Simulation summary

Zn₃IrCa₃ [C2/m, #12]; r2SCAN meta-GGA; ħω_p 2.92 eV; rms electron group velocity at EF 3.71 ×10⁵ m/s; λ × ρ0 24.5 ×10⁻¹⁶ Ω m²; minimum plasma energy ħω_p 2.22 eV; maximum plasma frequency 3.43 eV; ρλ along the most favorable axis 19.1 ×10⁻¹⁶ Ω m²
Al₃AgMg₂ [R3̄m, #166]; r2SCAN meta-GGA; ħω_p 6.96 eV; rms electron group velocity at EF 9.45 ×10⁵ m/s; λ × ρ0 10.2 ×10⁻¹⁶ Ω m²; minimum plasma energy ħω_p 5.43 eV; maximum plasma frequency 7.61 eV; ρλ along the most favorable axis 8.71 ×10⁻¹⁶ Ω m²
MgY₂Ca [P4mm, #99]; r2SCAN meta-GGA; ħω_p 2.40 eV; rms electron group velocity at EF 2.94 ×10⁵ m/s; λ × ρ0 27.1 ×10⁻¹⁶ Ω m²; minimum plasma energy ħω_p 2.13 eV; maximum plasma frequency 2.53 eV; ρλ along the most favorable axis 25.9 ×10⁻¹⁶ Ω m²
BaIn2Ga4 [Immm]; r2SCAN meta-GGA; ħω_p 4.71 eV; rms electron group velocity at EF 7.59 ×10⁵ m/s; λ × ρ0 17.9 ×10⁻¹⁶ Ω m²; minimum plasma energy ħω_p 3.27 eV; maximum plasma frequency 5.38 eV; ρλ along the most favorable axis 14.0 ×10⁻¹⁶ Ω m²